optPBE-vdW gives Bi$_2$MnO$_8$Pt (Cmmm) a calculated band gap of 0.0 eV.
HSEsol predicts that B2 InRh has a calculated band gap of 0.0 eV.
GW (G0W0 from r²SCAN) gives C$_3$In$_3$Sc (P6$_3$/mmc) a calculated band gap of 1.0 eV.
HSE06 predicts that MgS$_4$Se$_2$Zn$_5$ (P3m1) has a calculated band gap of 2.7 eV.
HSE06+D3(BJ) predicts that C$_{52}$H$_{46}$O$_4$ (P$\bar{1}$) (pressure: 2 GPa) has a calculated band gap of 2.5 eV.
BLYP predicts that MnNiF6 (R-3) has a calculated band gap of 1.1 eV.
r2SCAN predicts that Ge$_2$HfNi (Pmn2$_1$) ((100) biaxial strain, ε = +1.5%) has a calculated band gap of 0.0 eV.
r2SCAN gives SnSiO4 (Pmma) a calculated band gap of 3.1 eV.
PBEsol+SOC gives CoFePd$_6$ (P4/mmm) a calculated band gap of 0.0 eV.
HSE06 predicts that 21R-silicon carbide (+2.25% shear deformation between [1$\bar{1}$00] and [0001]) has a calculated band gap of 2.7 eV. Experimentally, unstrained SiC (21R, R3m) has a band gap of 2.86 eV (exciton energy gap, at 4.2 or 6 K).
HSE06 gives MgS (P3m1) a calculated band gap of 4.5 eV.
HSE06@PBE predicts that a sheet of GaInSSe has a calculated band gap of 2.5 eV.
HSE06 gives BaBi$_2$Ca$_4$O$_2$ (Pmm2) a calculated band gap of 0.9 eV.
HSE06 gives KScTe$_2$ (R$\bar{3}$m) a calculated band gap of 1.6 eV.
SCAN gives MgS$_2$ (R$\bar{3}$m) a calculated band gap of 1.4 eV.
AK13 predicts that Zn5Te2SSe2 (P1) (P1 order with 61% unlike pairs) has a calculated band gap of 2.5 eV.
MGGAC gives AsNiV (Pnma) a calculated band gap of 0.0 eV.
PBEsol+DMFT predicts that Ca4RuO6 (R-3c) (-2.4% uniaxial strain along [0001], other dimensions held) has a calculated band gap of 0.4 eV.
PBEsol predicts that B$_3$CCo$_2$Gd$_2$ (P1) (pressure: 1.5 GPa) has a calculated band gap of 0.0 eV.
HSE06 gives Cs$_2$F$_4$I$_2$Sn (I4/mmm) a calculated band gap of 4.1 eV.
r2SCAN gives CsI$_3$In (R$\bar{3}$) ((0001) biaxial strain, ε = -1.5%) a calculated band gap of 0.0 eV.
PBEsol predicts that Ni2GeS4 (Fd-3m) (-1.5% biaxial strain in the (001) plane) has a calculated band gap of 0.0 eV.
LDA predicts that Zr2Hf2PtSe10 (P3m1) (remark: doubtful: the gap is so narrow that the bands may be crossed or inverted) has a calculated band gap of 0.1 eV.
HSE06 gives S$_4$Se$_2$Sn$_2$V (C2/m) a calculated band gap of 0.0 eV.
HSE12s predicts that CGeSi$_2$ (Pmc2$_1$) ((100) biaxial strain, ε = -1.5%) has a calculated band gap of 0.0 eV.
HSE06 gives titanite-type CaGe$_2$O$_5$ (C2/c) (+5.4% shear deformation between [100] and [010]) a calculated band gap of 4.6 eV.
HSE06 predicts that C$_4$Ge$_3$Si (P$\bar{6}$m2) (uniaxial strain ∥ [11$\bar{2}$0]: -1%) has a calculated band gap of 2.3 eV.
LDA predicts that GaIn$_5$Se$_6$ (Cm) (+2% biaxial strain parallel to (001), zero out-of-plane strain) (remark: doubtful: the gap is so narrow that the bands may be crossed or inverted) has a calculated band gap of 0.1 eV.
HISS predicts that Mo$_4$Ta$_5$W (P4/mmm) has a calculated band gap of 0.0 eV.
SCAN predicts that O$_6$SnSrZr$_2$ (R3) has a calculated band gap of 3.3 eV.
HSE06 predicts that Ca$_2$O$_8$V$_3$ (C2/m) ((001) biaxial strain, ε = +0.75%) has a calculated band gap of 2.5 eV.
r²SCAN+D3(BJ) gives CH$_8$AsN$_3$O$_4$ (P2$_1$/c) (pressure: 8 GPa) a calculated band gap of 4.5 eV.